Calculated properties

Compound; Space group; System; observed; Functional; Remark; Result
magnesium chloride (MgCl2); Pmma, no. 51; freestanding sheet, layer number N = 1; -; LDA; -; hole mass (harmonic mean over directions) 1.083 m_e
monoclinic cobalt monogermanide; C2/m, no. 12; (1 0 0) slab, 11.6 Å thick film; -; PBE; -; surface energy 1.7 J/m2
rock salt scandium phosphide; -; neutral vacancy on the phosphorus sublattice, supercell of 32 atoms; -; PBEsol; -; density of states within about 0.4 eV of the Fermi level 0.252 states/eV per atom
NaCl-type ytterbium telluride; -; (0 0 1) slab, 9.3 Å thick film; -; HSE03; 4f levels left out; computed smallest direct gap 2.176 eV
BaSrNb2O6; Fm-3m, no. 225; neutral vacancy on the oxygen sublattice, supercell of 30 atoms; -; PBE; -; "mean outward shift of the defect site's first shell of neighbours -0.001 Å; largest shift of a host atom 0.011 Å"
tetragonal platinum(II) sulfide; -; -; optical gap 0.8 eV (tetragonal, B17, polycrystal); PBE0@PBE; -; computed smallest direct gap 2.269 eV
TaTiSi2; Cmmm; (100) surface, 3.6 Å film; -; PBE; -; surface energy 2.0 J/m2
Y2ScIn3N6; C2, no. 5; carbon-for-nitrogen substitution (site 3 of 3), 5.56% C doping; -; r2SCAN; -; "net spin moment of the cell 1 μB; largest spin moment on one atom 0.267 μB"
SnSi2Ge3; P3m1, no. 156; antimony-for-germanium substitution (next to 1 Si and 3 Sn), site fraction 1/12; -; PET-OMat-S (machine-learned potential); -; substitution energy 0.6 eV
Sn4S5Se3; Pm; sheet, 2 layers; -; HSE06; doubtful; ionization energy 6.6 eV
InAlSbAs; P3m1, no. 156; -; -; r2SCAN+D3(BJ); -; "shear modulus (Hill average) 29.95 GPa; Young's modulus (Hill average) 76.78 GPa; elastic constant C11 102.5 GPa; elastic constant C12 41.39 GPa; elastic constant C13 29.14 GPa; elastic constant C33 123.5 GPa"
Li6F5Cl; P2/m, no. 10; sulfur-for-fluorine substitution (site 2 of 3), site fraction 1/10; -; LDA; doubtful; substitution energy 5.6 eV
AlInPSb; Pmm2, no. 25; neutral vacancy on the aluminum sublattice, supercell of 32 atoms; -; PBEsol; doubtful: the moment doesn't fit the electron count, so bands are partly filled on this k-mesh; "net spin moment of the cell 0.597 μB; largest spin moment on one atom 0.051 μB"
Zn3S2Se; P3m1, no. 156; neutral vacancy on the zinc sublattice (next to 4 S), supercell of 24 atoms; -; LDA; doubtful; "net spin moment of the cell 0.401 μB; largest spin moment on one atom 0.045 μB"
LaScSb; I4/mmm, no. 139; neutral vacancy on the antimony sublattice, supercell size: 30 atoms, reference: pure elements; -; PBEsol; -; defect formation energy 4.2 eV
ScGaAl6N8; P1, no. 1; -; -; PET-OMAD-S (machine-learned potential); -; "shear modulus (Hill average) 95.52 GPa; Young's modulus (Hill average) 244.9 GPa; highest zone-centre vibration of the computed cell 727.6 cm⁻¹; energy of mixing from GaAl3N4 and ScAl3N4 in the Cm structure 4.917 meV/atom; Poisson's ratio (Hill average) 0.282; longitudinal speed of sound in a polycrystal 9.273 km/s"
TiSnSe4; C2/m, no. 12; -; -; PBE+D3(BJ); -; mean spacing of the layers 5.794 Å
W3Mo; Cmmm, no. 65; (0 1 0) slab, 4.4 Å thick film; -; EAM (force field); -; surface energy 2.5 J/m2
alpha-quartz germanium dioxide; -; (0001) slab, 5.7 Å thick film; bulk GeO2 (hexagonal, quartz type, P3121): band gap 6.6 eV; HSEsol; -; computed smallest direct gap 3.858 eV
LaGaSe3; R3c, no. 161; -; -; SevenNet-0 (machine-learned potential); -; energy of formation -1.2 eV/atom
Zr3CN2; P-3m1; -; -; LDA; -; density of states within about 0.2 eV of the Fermi level 0.303 states/eV per atom
AuCu3-type YIn3; Pm-3m, no. 221; (1 1 1) slab, 10.7 Å thick film; -; r2SCAN; doubtful; density of states within about 0.2 eV of the Fermi level 0.467 states/eV per atom
monoclinic dicopper tin trisulfide; -; (0 1 0) slab, 17.1 Å thick film; -; HSE03; -; computed band gap 0.7 eV
Ta2AsP; Imm2, no. 44; selenium-for-phosphorus substitution, 20% Se doping; -; PBE; -; "lattice constant a 3.391 Å; lattice constant b 3.437 Å; lattice constant c 11.62 Å; mean distance from the doped site to its 6 nearest neighbours 2.620 Å; change in volume per atom 1.071 %"